Simulation summary

Q: What does LAK on r2SCAN geometries give for a Zn atom (bonded to 4 O; 3.75 Å from the defect) at interstitial H (charge +1; as a hydroxyl; nearest metals Zn at 2.4 Å, Zn at 2.5 Å, Zn at 2.5 Å, Zn at 2.6 Å and Zn at 2.6 Å) in non-crystalline Ga-Zn oxide of metal composition Ga:Zn = 1:5 (remark: such values missed their lab check; a learned potential made the glass)?
A: The quadrupole coupling C_Q of ⁶⁷Zn is 20.2 MHz.

Task: estimate the HSE06 on r2SCAN geometries result for a Zn atom (bonded to 4 O; 3.91 Å from the defect) at interstitial H (charge +1; as a hydroxyl; nearest metals Zn at 2.3 Å, Zn at 2.4 Å, Zn at 2.5 Å, Zn at 2.6 Å and Zn at 3.1 Å) in non-crystalline In-Zn oxide of metal composition In:Zn = 1:5 (remark: such values missed their lab check; a learned potential made the glass).
Answer: quadrupole coupling C_Q of ⁶⁷Zn -19.8 MHz

Task: estimate the r²SCAN result for a Zn atom (bonded to 4 O; to 5 O without the defect; 2.47 Å from the defect) at an O vacancy holding one H (charge +1; as H on metal; the missing O was bonded to 3 In and 1 Zn; nearest metals In at 2.2 Å, In at 2.5 Å, Zn at 2.5 Å, In at 2.5 Å and In at 3.0 Å) in amorphous oxide with a metal composition of In:Ga:Zn = 1:3:6 (remark: such values missed their lab check; a learned potential made the glass).
Answer: quadrupole coupling C_Q of ⁶⁷Zn 21.1 MHz and field-gradient asymmetry η 0.69

Task: estimate the LAK on r2SCAN geometries result for a Zn atom (bonded to 5 O; 3.35 Å from the defect) at interstitial H (charge -1; as H on metal; nearest metals Zn at 1.6 Å, Zn at 2.0 Å, Zn at 2.4 Å, Ga at 2.5 Å and Ga at 2.9 Å) in amorphous Ga-Zn oxide (Ga:Zn = 1:2) (remark: such values missed their lab check; a learned potential made the glass; usually not the lowest form at this charge; includes a lasting rearrangement of the glass).
Answer: quadrupole coupling C_Q of ⁶⁷Zn -10.5 MHz

Q: What does HSE06 on r2SCAN geometries give for a Zn atom (bonded to 4 O; 3.68 Å from the defect) at an O vacancy (charge 0; the missing O was bonded to 2 In and 2 Zn; nearest metals Zn at 1.7 Å, In at 2.1 Å, In at 2.1 Å, Zn at 2.7 Å and Zn at 3.3 Å) in non-crystalline In-Zn oxide of metal composition In:Zn = 1:2 (remark: such values missed their lab check; a learned potential made the glass; it may ionize in a larger cell)?
A: The quadrupole coupling C_Q of ⁶⁷Zn is 16.2 MHz.

Task: estimate the HSE06 on r2SCAN geometries result for a Zn atom (with a share of the trapped electrons; neighbours O at 1.95, 2.09 and 2.14 Å; H at 2.18 Å; nearest metal Ga at 2.47 Å; 2.08 Å from the defect) at an O vacancy holding one H (charge -1; as H on metal; the missing O was bonded to 2 Ga and 1 Zn; nearest metals Ga at 1.9 Å, Zn at 2.1 Å, Ga at 2.6 Å, Zn at 3.0 Å and Zn at 3.1 Å) in amorphous Ga-Zn oxide (Ga:Zn = 1:1) (remark: such values missed their lab check; a learned potential made the glass; metals trap two of the electrons).
Answer: quadrupole coupling C_Q of ⁶⁷Zn 39.3 MHz and field-gradient asymmetry η 0.70